Simulation summary

Within MACE-MPA-0 (machine-learned potential), LiAg3O2 (R-3m) (remark: without LO-TO splitting) is found to have a maximum zone-center phonon frequency (no LO-TO splitting) of 752 cm^-1.
Zn3S2Te (I-4m2) (-4.5% biaxial (001) strain at constant perpendicular cell length) was studied in Stillinger-Weber (force field) (remark: without LO-TO splitting), where its maximum zone-center phonon frequency (no LO-TO splitting) equals 493 cm^-1.